compound, symmetry, case, functional, remark, result
monoclinic HfO2, P21/c, "interstitial W, in its lowest form at each charge", hybrid DFT (HSE06), the supercell may bias an open shell's anisotropy; not checked against measurements, "slope of the formation energy with tensile biaxial strain in the (001) plane (charge +1, Fermi level at the valence band top) -86 meV/%; slope of the formation energy with tensile strain under uniaxial stress along [100] (charge +1, Fermi level at the valence band top) -70 meV/%"
monoclinic ZrO2, P21/c, "Sc on Zr's site next to a vacancy of O, in its lowest form at each charge", hybrid DFT (HSE06), the supercell may bias an open shell's anisotropy; not checked against measurements, slope of the formation energy with tensile biaxial strain in the (001) plane (charge 0) 22 meV/%; slope of the formation energy with tensile strain under uniaxial stress along [100] (charge 0) -3 meV/%